First-principles data

geikielite (MgTiO3) [R-3] by r2SCAN+U -> formation energy from the elements -3.25 eV atom⁻¹ [experiment: formation enthalpy -1571.8 kJ/mol (298 K)]
Li$_{3}$Ru$_{4}$Rh$_{2}$Si$_{3}$ [I4/mmm, #139] by r2SCAN -> formation energy from the elements -0.52 eV atom⁻¹
Li$_{4}$MnFe$_{3}$O$_{8}$ [C2/m, #12] by r2SCAN+U -> formation energy from the elements -1.97 eV atom⁻¹
MnFeTe$_{2}$ [Pna2$_{1}$, #33] by r2SCAN+rVV10 -> formation energy from the elements -0.21 eV atom⁻¹
Na$_{3}$LuBr$_{6}$ [P2$_{1}$/c, #14] by r2SCAN+rVV10 -> formation energy from the elements -1.90 eV atom⁻¹
LuU2O6 [P-1] by r2SCAN -> formation energy from the elements -3.73 eV atom⁻¹
NiSb$_{2}$O$_{6}$ [P4$_{2}$/mnm, #136] by r2SCAN+U -> formation energy from the elements -1.62 eV atom⁻¹
CrP2 [Cmc21], no spin by PBE -> formation energy from the elements -0.43 eV atom⁻¹
TmSbTe [P4/nmm] by PBE -> formation energy from the elements -1.03 eV atom⁻¹
MnOsO$_{4}$ [P2$_{1}$/c, #14] by r2SCAN+U -> formation energy from the elements -1.55 eV atom⁻¹
Li$_{2}$YScO$_{4}$ [P2/c, #13] by r2SCAN -> formation energy from the elements -3.18 eV atom⁻¹
RbAg$_{2}$F$_{7}$ [C2/c, #15] by r2SCAN -> formation energy from the elements -1.62 eV atom⁻¹
3R-CuInO$_{2}$ by r2SCAN -> formation energy from the elements -1.33 eV atom⁻¹
Gd$_{2}$Cl$_{3}$ [C2/m, #12] by PBE -> formation energy from the elements -1.89 eV atom⁻¹
CaC$_{2}$ [Immm, #71] by r2SCAN -> formation energy from the elements 0.00 eV atom⁻¹ [experiment: CaC2 (C11, I4/mmm): formation enthalpy -59.8 kJ/mol (298 K)]
NaGa2AlF6 [Fm-3m] by r2SCAN -> formation energy from the elements -2.77 eV atom⁻¹
Ba$_{2}$LaNbO$_{6}$ [C2/m, #12] by PBEsol -> formation energy from the elements -3.10 eV atom⁻¹
ordered Li$_{2}$Zr$_{0.5}$Ti$_{0.5}$N$_{2}$ [P2, #3] by HSE06 -> formation energy from the elements -1.16 eV atom⁻¹
Nb$_{2}$VS$_{4}$ [Cc, #9] by r2SCAN+rVV10 -> formation energy from the elements -1.34 eV atom⁻¹
imiterite (Ag$_{2}$HgS$_{2}$) [P2$_{1}$/c, #14] by r2SCAN -> formation energy from the elements -0.16 eV atom⁻¹
Ra$_{2}$ThTiO$_{6}$ [Fm-3m, #225] by r2SCANh -> formation energy from the elements -3.44 eV atom⁻¹
NiCoF$_{6}$ [P-31c, #163] by r2SCAN+U -> formation energy from the elements -1.95 eV atom⁻¹
BiMnO$_{2}$Br [P4mm, #99] by r2SCAN+rVV10 -> formation energy from the elements -1.52 eV atom⁻¹
LiLa$_{3}$As$_{2}$Te$_{3}$ [P6$_{3}$/mcm, #193] by PBE -> formation energy from the elements -1.33 eV atom⁻¹